Simulation summary

hexagonal lanthanum oxide, O_i, charge -1, spin 1/2, about C2h symmetry, nucleus: La with 7 O at 2.27 to 2.80 Å, 4.89 Å from the atom with the most spin, mean of 4 alike
functional: PBEsol on HSE06 geometries
remark: this charge is never the stable one; the isotropic part lacks core polarization
¹³⁹La Fermi contact hyperfine coupling: 3.62 MHz
anisotropic ¹³⁹La hyperfine coupling constant b (A∥ = a + 2b): 1.27 MHz